1. Ag1 Co1 Fe1 Pb1 in F-43m: WC (remark: doubtful) N(E) within ~0.2 eV of E_F 0.640 states/eV per atom, spin polarisation near the Fermi level -46.28 %
2. zirconium nitride in P63/mmc, biaxially strained by +1.5% in the (0001) plane: GGA-PBE N(E) within ~0.2 eV of E_F 0.253 states/eV per atom
3. Ga2 N1 P1 in P3m1, biaxially strained by -1% in the (0001) plane: DFT-LDA N(E) within ~0.2 eV of E_F 0.084 states/eV per atom, energy relative to the unstrained structure 2.318 meV per atom, mean in-plane stress (negative in compression) -2.461 GPa
4. Bi1 In2 P1 in R3m: DFT-LDA N(E) within ~0.2 eV of E_F 0.172 states/eV per atom, average v_F 3.939 10⁵ m/s
5. antiperovskite ZnCNi3: GGA-PBE N(E) within ~0.2 eV of E_F 0.826 states/eV per atom
6. Cu1 Sn3 in P63/mmc: GGA-PBEsol N(E) within ~0.2 eV of E_F 0.575 states/eV per atom
7. Au1 Pd1 in R-3m, (0001) biaxial strain, ε_∥ = +2.4%, ε_⊥ = 0: GGA-PBEsol N(E) within ~0.2 eV of E_F 0.677 states/eV per atom, average v_F 4.862 10⁵ m/s, energy relative to the unstrained structure 21.38 meV per atom, mean in-plane stress (negative in compression) 8.489 GPa
8. Ag1 In1 in P3m1: SCAN N(E) within ~0.2 eV of E_F 0.305 states/eV per atom, average v_F 10.60 10⁵ m/s
9. Al5 Co1 Pt1 in Cm, lattice parameters set to CoNiAl5 values: GGA-PBE N(E) within ~0.2 eV of E_F 0.383 states/eV per atom
10. Cu1 W1 in P4/nmm: GGA-PBEsol N(E) within ~0.2 eV of E_F 0.534 states/eV per atom, average v_F 3.972 10⁵ m/s, isotropically averaged Drude plasma energy 4.716 eV, intraband plasma energy for polarisation parallel to the basal plane 5.119 eV, unscreened plasma frequency along c 3.783 eV, orientationally averaged ρλ figure of merit 11.93 10⁻¹⁶ Ω m²
11. Ag1 Cu2 Ti1 in Fm-3m: AM05 N(E) within ~0.2 eV of E_F 0.793 states/eV per atom, average v_F 3.261 10⁵ m/s
12. Ca2LaCP in P4mm: rev-vdW-DF2 N(E) within ~0.2 eV of E_F 0.083 states/eV per atom